First-principles data

Formula & Space group & System & Method & Result \\
\hline
HfCuSi2 & P4/nmm & +2.4% biaxial strain in the (001) plane, other dimensions held & r2SCAN & mean distance to the nearest neighbour 2.565 Å; shortest distance from Hf to its first shell of neighbours 2.789 Å; longest distance from Hf to its first shell of neighbours 3.028 Å \\
Zr$_{6}$PtCu & Pm$\bar{3}$ & - & HSE06 & volume 20.2 Å³/atom \\